{"compound": "TaMo₄S₁₀", "space_group": "Cm, No. 8", "system": "two-dimensional crystal, 1L nanosheet", "method": "SG4", "remark": "doubtful: it includes the strain energy of another functional's geometry", "formation enthalpy [eV per atom]": -0.96}
{"compound": "Ag₂CuAl₄(110) surface", "space_group": "Imm2, No. 44", "system": "11.3 Å slab", "method": "DFT (LDA)", "remark": "doubtful: it includes the strain energy of another functional's geometry", "surface energy σ [J/m^2]": 1.04}
{"compound": "Cu₄ICl₃", "space_group": "P4̄3m, No. 215", "method": "SevenNet-0 (machine-learned potential)", "Voigt–Reuss–Hill shear modulus [GPa]": 10.09, "Hill-averaged Young's modulus [GPa]": 28.48, "highest zone-center phonon frequency of the computed cell [1/cm]": 220.5, "mixing energy relative to CuI and CuCl in the F4̄3m structure [meV/atom]": 13.10, "Hill-averaged Poisson ratio": 0.412, "speed of sound (longitudinal, polycrystalline) [km/s]": 3.800}
{"compound": "Ti₂Ta₂Zn", "space_group": "Fmmm, No. 69", "method": "DFT-r2SCAN", "density of electronic states g(E) within roughly 0.2 eV on either side of the Fermi level [states/eV per atom]": 1.209}